Calculations on AuFrPo₂ (P4/mbm) with r2SCAN+rVV10 yield an in-plane (ab) hole effective mass of 0.90 m_e and a m*h,∥c of 1.4 m_e.
Calculations on Cs₃V₄O₁₄Te₂Cl (Pnnm) with r2SCAN+U yield a m*h,∥c of 6.8 m_e.
With r2SCAN+U, we obtain for Mg14MnCrO16 (Pmmm) an effective hole mass parallel to a of 2.9 m_e.
With DFT (r2SCAN), we obtain for K₂U₃O₂₀I₄ (P1̄) a hole eff. mass (10° from a) of 14 m_e and an effective mass of holes at 21° to the ac-plane normal of 26 m_e.
Calculations on K₂Zr(C₂O₄)₃·2H₂O (C2/c) with r2SCAN+rVV10 yield a m*h,∥c of 16 m_e.
With DFT (r2SCAN), we obtain for Rb2K2Sb2O5 (Cm) a hole effective mass at 16 degrees from the crystallographic c direction of 4.5 m_e, a hole effective mass at 16° from the a* axis of 8.8 m_e and a b-axis hole effective mass of 12 m_e.
With r2SCAN+rVV10, we obtain for Mg₄Te₃S (Pmn2₁) an effective hole mass parallel to a of 0.48 m_e, a m*h,∥c of 2.5 m_e and a b-axis hole effective mass of 8.2 m_e.
With r2SCAN+rVV10, we obtain for AlSCl (Pca2₁) an effective hole mass parallel to a of 2.7 m_e, a m*h,∥c of 3.8 m_e and a b-axis hole effective mass of 6.2 m_e.
Calculations on ZnNa₂B₂O₅ (C2/c) with DFT (r2SCAN) yield a b-axis hole effective mass of 1.7 m_e, a hole eff. mass (24° from a) of 7.1 m_e and a hole mass mh at 3 degrees from [101] of 14 m_e.
With r2SCAN+rVV10, we obtain for Li₂N₈H₂₄Te₂ (P1̄) a hole mass mh at 2 degrees from [101̄] of 6.1 m_e and a hole mass mh at 17 degrees from [101] of 21 m_e.
Calculations on yttrium thiophosphate (P2₁/c) with r2SCAN+rVV10 yield a b-axis hole effective mass of 1.1 m_e, a mh* (13° from c*) of 1.3 m_e and a hole eff. mass (13° from a) of 8.0 m_e.
Calculations on Ba₇H₁₂F₂ (P6̄) with DFT (r2SCAN) yield an in-plane (ab) hole effective mass of 7.8 m_e and a m*h,∥c of 1.7 m_e.
With DFT (r2SCAN), we obtain for ZnFr₃H₅ (I4/mcm) an in-plane (ab) hole effective mass of 0.78 m_e and a m*h,∥c of 0.58 m_e.
Calculations on FeFr₄SbCl₁₂ (P4/mmm) with r2SCAN+U+rVV10 yield an in-plane (ab) hole effective mass of 2.4 m_e.
With r2SCAN+rVV10, we obtain for Tb₂CaTe₄ (P2/m) a hole eff. mass (4° from a) of 0.42 m_e, a b-axis hole effective mass of 0.45 m_e and a mh* (4° from c*) of 0.91 m_e.
Calculations on Cu2HfTeSe2 (C2/m) with DFT (r2SCAN) yield a b-axis hole effective mass of 0.25 m_e, an effective hole mass parallel to a of 2.0 m_e and a mh* (⊥ ab plane) of 2.3 m_e.